Simulation summary

With PBE, we obtain for B4NP3 (P-43m) a Vickers hardness (empirical estimate) of 27.50 GPa, a longitudinal speed of sound in a polycrystal of 11.86 km/s, a transverse speed of sound in a polycrystal of 7.724 km/s and an elastic Debye temperature of 1162 K. Calculations on NaTl-type lithium aluminide with r²SCAN yield a formation energy of -0.20 eV per atom. Experimentally, LiAl (Fd-3m) has a formation enthalpy of -48.1 kJ/mol, or -0.249 eV/atom (298 K).